First-principles data

At the r2SCAN+rVV10 level, Cs2Hg3Ge2S8 (P-1) shows an effective hole mass mh* along the direction of largest mass of 5.16 m₀, a separation ΔE between the top valence band and the next lower band at the hole band edge of 0.26 eV, a smallest vertical gap to the next band up among states near the conduction band edge of 0.41 eV and a closest approach in energy of the top valence band to the next lower band around the VBM of 0.03 eV.
According to DFT-r2SCAN, CuAuCl4 (C2/c) has an effective hole mass mh* along the direction of largest mass of 29.86 m₀, a separation ΔE between the top valence band and the next lower band at the hole band edge of 0.04 eV, a smallest vertical gap to the next band up among states near the conduction band edge of 0.35 eV, a closest approach in energy of the top valence band to the next lower band around the VBM of 0.00 eV and a r2SCAN limited electron DOS effective mass of 1.30 m₀.
According to a calculation of effective masses (r2SCAN on HSE06+D3's structure, without spin-orbit coupling), SnS2 (C2/m) (remark: or more) has an effective hole mass mh* along the direction of largest mass of 50 m₀.
At the DFT-r2SCAN level, HgAl2S4 (I-4) shows an effective hole mass mh* along the direction of largest mass of 2.44 m₀, a separation ΔE between the top valence band and the next lower band at the hole band edge of 0.33 eV, a minimum same-k energy spacing from the lowest conduction band to the next near the conduction band minimum of 1.47 eV, a closest approach in energy of the top valence band to the next lower band around the VBM of 0.16 eV, a splitting between the spin-up and spin-down conduction band minima of 0.00 eV and a splitting between the spin-up and spin-down valence band maxima of 0.00 eV.
According to r2SCAN+rVV10, alpha-PdCl2 (Pnnm) has an effective hole mass mh* along the direction of largest mass of 3.85 m₀, a separation ΔE between the top valence band and the next lower band at the hole band edge of 0.24 eV, a smallest vertical gap to the next band up among states near the conduction band edge of 0.33 eV, a closest approach in energy of the top valence band to the next lower band around the VBM of 0.00 eV, a highest conduction- or valence-band effective mass m* in any direction of 6.42 m₀ and a larger of the electron and hole density-of-states effective masses of 3.26 m₀.
According to DFT-r2SCAN, Zr2Pd2InSb (I-42d) has an effective hole mass mh* along the direction of largest mass of 1.17 m₀, a separation ΔE between the top valence band and the next lower band at the hole band edge of 0.00 eV, a smallest vertical gap to the next band up among states near the conduction band edge of 0.00 eV, a closest approach in energy of the top valence band to the next lower band around the VBM of 0.00 eV, an average effective mass of the heavier carrier (r2SCAN) of 1.02 m₀ and a contrast between the preferred directions of electrons and holes with the r2SCAN functional of 1.3.
At the DFT-r2SCAN level, alpha-quartz SiO2 shows an effective hole mass mh* along the direction of largest mass of 9.63 m₀, a separation ΔE between the top valence band and the next lower band at the hole band edge of 0.44 eV, a smallest vertical gap to the next band up among states near the conduction band edge of 3.34 eV, a closest approach in energy of the top valence band to the next lower band around the VBM of 0.05 eV, a splitting between the spin-up and spin-down conduction band minima of 0.00 eV and a splitting between the spin-up and spin-down valence band maxima of 0.00 eV.
According to r2SCAN+rVV10, SrMg5SbAs3 (P3m1) (remark: or more) has an effective hole mass mh* along the direction of largest mass of 50 m₀.
According to DFT-r2SCAN, hexagonal La2O2S (P-3m1) has an effective hole mass mh* along the direction of largest mass of 3.11 m₀, a hole density-of-states effective mass of 3.58 m₀, a separation ΔE between the top valence band and the next lower band at the hole band edge of 0.00 eV and a closest approach in energy of the top valence band to the next lower band around the VBM of 0.00 eV.
According to r2SCAN+rVV10, BaCd2Sb2 (P-3m1) has an effective hole mass mh* along the direction of largest mass of 0.46 m₀, a separation ΔE between the top valence band and the next lower band at the hole band edge of 0.00 eV, a smallest vertical gap to the next band up among states near the conduction band edge of 0.76 eV, a closest approach in energy of the top valence band to the next lower band around the VBM of 0.00 eV, a splitting between the spin-up and spin-down conduction band minima of 0.00 eV and a splitting between the spin-up and spin-down valence band maxima of 0.00 eV.
At the r2SCAN+rVV10 level, RhTeI (C2/m) shows an effective hole mass mh* along the direction of largest mass of 1.68 m₀, a separation ΔE between the top valence band and the next lower band at the hole band edge of 0.47 eV, a smallest vertical gap to the next band up among states near the conduction band edge of 0.26 eV, a closest approach in energy of the top valence band to the next lower band around the VBM of 0.08 eV and a mean valence-band hole mass parallel to the layers of 1.24 m₀.
According to DFT-r2SCAN, Ge3Te2Se (P3m1) has an effective hole mass mh* along the direction of largest mass of 0.93 m₀, a hole density-of-states effective mass of 1.36 m₀, a separation ΔE between the top valence band and the next lower band at the hole band edge of 0.55 eV, a closest approach in energy of the top valence band to the next lower band around the VBM of 0.41 eV and an n-type Fermi surface complexity factor Nv*K* of 8.7.
According to DFT-r2SCAN, Na3SbO3 (I-43m) has an effective hole mass mh* along the direction of largest mass of 6.62 m₀, a separation ΔE between the top valence band and the next lower band at the hole band edge of 0.00 eV, a smallest vertical gap to the next band up among states near the conduction band edge of 0.00 eV, a closest approach in energy of the top valence band to the next lower band around the VBM of 0.00 eV, a splitting between the spin-up and spin-down conduction band minima of 0.00 eV and a splitting between the spin-up and spin-down valence band maxima of 0.00 eV.
At the DFT-r2SCAN level, K5Sb2I (I4/mcm) (remark: or more) shows an effective hole mass mh* along the direction of largest mass of 50 m₀.
At the DFT-r2SCAN level, baddeleyite-type ScOF (remark: or more) shows an effective hole mass mh* along the direction of largest mass of 50 m₀.
According to DFT-r2SCAN, LiMnAs (P4/nmm) has an effective hole mass mh* along the direction of largest mass of 8.29 m₀, a separation ΔE between the top valence band and the next lower band at the hole band edge of 0.00 eV, a smallest vertical gap to the next band up among states near the conduction band edge of 0.00 eV and a closest approach in energy of the top valence band to the next lower band around the VBM of 0.00 eV.
At the DFT-r2SCAN level, petedunnite (CaZnSi2O6) (C2/c) shows an effective hole mass mh* along the direction of largest mass of 6.89 m₀, a separation ΔE between the top valence band and the next lower band at the hole band edge of 0.16 eV, a smallest vertical gap to the next band up among states near the conduction band edge of 2.21 eV, a closest approach in energy of the top valence band to the next lower band around the VBM of 0.00 eV, a splitting between the spin-up and spin-down conduction band minima of 0.00 eV and a splitting between the spin-up and spin-down valence band maxima of 0.00 eV.
At the r2SCAN+rVV10 level, GaTeI (P3m1) shows an effective hole mass mh* along the direction of largest mass of 2.65 m₀, a separation ΔE between the top valence band and the next lower band at the hole band edge of 0.00 eV, a smallest vertical gap to the next band up among states near the conduction band edge of 2.82 eV and a closest approach in energy of the top valence band to the next lower band around the VBM of 0.00 eV.
At the DFT-r2SCAN level, TlIn2Cl3 (Cmcm) shows an effective hole mass mh* along the direction of largest mass of 1.96 m₀, a hole density-of-states effective mass of 0.82 m₀, a separation ΔE between the top valence band and the next lower band at the hole band edge of 1.43 eV and a closest approach in energy of the top valence band to the next lower band around the VBM of 1.17 eV.
According to r2SCAN+rVV10, Bi2OS2 (P4/nmm) has an effective hole mass mh* along the direction of largest mass of 15.81 m₀, a separation ΔE between the top valence band and the next lower band at the hole band edge of 0.14 eV, a smallest vertical gap to the next band up among states near the conduction band edge of 0.00 eV, a closest approach in energy of the top valence band to the next lower band around the VBM of 0.00 eV and a mean valence-band hole mass parallel to the layers of 0.14 m₀.
According to DFT-r2SCAN, ZrSn(BO3)2 (R-3) has an effective hole mass mh* along the direction of largest mass of 1.82 m₀, a separation ΔE between the top valence band and the next lower band at the hole band edge of 1.52 eV, a smallest vertical gap to the next band up among states near the conduction band edge of 0.11 eV, a closest approach in energy of the top valence band to the next lower band around the VBM of 1.27 eV, a splitting between the spin-up and spin-down conduction band minima of 0.00 eV and a splitting between the spin-up and spin-down valence band maxima of 0.00 eV.
At the DFT-r2SCAN level, La2MgGeO6 (Fm-3m) shows an effective hole mass mh* along the direction of largest mass of 1.72 m₀, a separation ΔE between the top valence band and the next lower band at the hole band edge of 0.00 eV, a smallest vertical gap to the next band up among states near the conduction band edge of 0.00 eV and a closest approach in energy of the top valence band to the next lower band around the VBM of 0.00 eV.
At the r2SCAN+rVV10 level, PbThI6 (P-31c) shows an effective hole mass mh* along the direction of largest mass of 0.73 m₀, a separation ΔE between the top valence band and the next lower band at the hole band edge of 0.32 eV, a smallest vertical gap to the next band up among states near the conduction band edge of 0.11 eV, a closest approach in energy of the top valence band to the next lower band around the VBM of 0.21 eV and a limited density-of-states mass mde for electrons of 2.12 m₀.
At the r2SCAN+rVV10 level, CsVI3 (Pm-3m) shows an effective hole mass mh* along the direction of largest mass of 3.10 m₀, a separation ΔE between the top valence band and the next lower band at the hole band edge of 0.00 eV, a smallest vertical gap to the next band up among states near the conduction band edge of 0.05 eV and a closest approach in energy of the top valence band to the next lower band around the VBM of 0.00 eV.